Task: estimate the r²SCAN result for ordered Ge₀.₇₅Si₀.₂₅ [P4̄m2, tetragonal].
Answer: magnetic moment 0.00 μB per atom

Task: estimate the r2SCAN+rVV10 result for an Y₃Fe₂Ru₄(001) slab [P1̄, triclinic].
Answer: surface energy 2.09 J/m²

Task: estimate the PBEsol result for DyTl [Pm3̄m, cubic] (compare: structure) (remark: 4f levels left out).
Answer: band gap in PBEsol 0.00 eV

Task: estimate the LDA result for an ordered Hf₀.₃₇₅Zr₀.₆₂₅N(123̄2) slab [R3̄m, rhombohedral].
Answer: surface energy 2.60 J/m²

Q: What does RPBE give for AuSb2 [C2/c] (remark: relaxed again to an a axis 6% longer than its try's)?
A: The adsorption energy of COOH by RPBE is 0.01 eV, the adsorption energy of HCOO by RPBE is -0.46 eV and the adsorption energy of COOH less that of HCOO by RPBE is 0.468 eV.

Task: estimate the r²SCAN result for MgBeSi₂P₄ [I4̄, tetragonal].
Answer: electronic permittivity by r2SCAN 8.33

Q: What does r²SCAN give for Ti₂TaTl [Cmcm, orthorhombic]?
A: The density is 10.97 g/cm³, the energy above competing phases is 64 meV/atom, the cohesive energy is 4.84 eV/atom and the states at Fermi level is 1.03 per eV per atom.

Task: estimate the r2SCAN+rVV10 result for kesterite Ag₂ZnSiSe₄.
Answer: elongation of the equilibrium shape 1.14, flatness of the equilibrium shape 1, share of the equilibrium shape on its main form of face 67 %, mean surface energy of the equilibrium shape 0.49 J/m², formation energy of a 5 nm particle -0.351 eV per atom and sphericity of the equilibrium shape 0.92

Q: What does r2SCANh give for Sr₈Hf₇WN₁₆ [C2/m, monoclinic]?
A: The formation energy is -1.47 eV per atom.

Task: estimate the r²SCAN result for Heusler Co₂TiGe.
Answer: magnetic moment 0.50 μB per atom
In experiments on it, the saturation moment per atom is 0.485 μB (L2_1).

Q: What does r²SCAN give for calcium dissolved at low concentration in Co₃Pd [P6₃/mmc, hexagonal]?
A: The heat of solution of Ca is 1.79 eV, the heat of solution of Ca at saturation is 3.96 eV and the change of volume by one atom of Ca is 13.4 Å³.

Q: What does r²SCAN give for RuPt₁₅B₁₆ [Cm, monoclinic]?
A: The magnetic moment is 0.00 μB per atom.

Task: estimate the r²SCAN result for the (10-12) surface of Nb2ReMn3 [P63/mmc].
Answer: surface energy 2.68 J/m²

Task: estimate the PBE0 result for Ca₇Zr₈Ge(BO₃)₁₆ [R3, rhombohedral].
Answer: formation energy -2.99 eV per atom

Q: What does HSE06, as a correction to r2SCAN+U+rVV10 give for a Hg₂NiTeO₆(0001) slab [R3̄, rhombohedral] (remark: about 1.0 eV more on a face of like energy)?
A: The ionisation energy by HSE06 is 6.84 eV and the electron affinity by HSE06 at the most stable face is 4.97 eV.

Task: estimate the r²SCAN result for the (111) surface of Fe2MnGe [Fm-3m].
Answer: surface energy 1.82 J/m²

Q: What does PET-OMat, on slabs that it relaxed and DFT didn't give for NaSi2N3 [Cmc21]?
A: The mean surface energy of the equilibrium shape, from slabs that a learned potential alone relaxed is 1.63 J/m², the share of the equilibrium shape on its main form of face, from slabs that a learned potential alone relaxed is 54 %, the flatness of the equilibrium shape, from slabs that a learned potential alone relaxed is 1.591, the elongation of the equilibrium shape, from slabs that a learned potential alone relaxed is 1.03 and the sphericity of the equilibrium shape, from slabs that a learned potential alone relaxed is 0.88.

Q: What does r²SCAN give for the (010) surface of FeCo6Ga5 [Cmmm] (remark: on (010), next to Co and Ga)?
A: The barrier to splitting adsorbed N2 in r2SCAN is 3.46 eV, the barrier to splitting gaseous N2 in r2SCAN is 3.01 eV, the energy of N2's fragments side by side in r2SCAN is 1.65 eV and the transition-state energy for splitting N2 in r2SCAN is 3.013 eV.

Q: What does r²SCAN give for ordered Hf₁.₅Zr₂.₅N [Ibam, orthorhombic]?
A: The magnetic moment is 0.00 μB per atom.

Task: estimate the r²SCAN result for orthorhombic CaTiO3 [Pnma] (face: (0 0 1)).
Answer: mean surface energy of the equilibrium shape 1.18 J/m², share of the equilibrium shape on its main form of face 46 %, flatness of the equilibrium shape 1, elongation of the equilibrium shape 1, sphericity of the equilibrium shape 0.94 and formation energy of a 5 nm particle -3.342 eV per atom

Task: estimate the r²SCAN result for Ti₂TaC₂ [C2/m, monoclinic].
Answer: bulk modulus 220 GPa

Q: What does r2SCAN+rVV10, against HSE06's band edges give for the point defect Ag(Mg) in ordered Mg₀.₅Cd₀.₅Te [P4̄m2, tetragonal]?
A: The defect's acceptor level, above the valence-band top is 0.71 eV and the defect's deepest level, from the nearer band edge is 0.71 eV.

Q: What does r²SCAN give for PdPb₂ [I4/mcm, tetragonal]?
A: The formation energy is -0.22 eV per atom.

Q: What does r2SCAN+rVV10 give for pentacopper silicide (Cu₅Si) [P6̄2m, hexagonal]?
A: The magnetic moment is 0.00 μB per atom.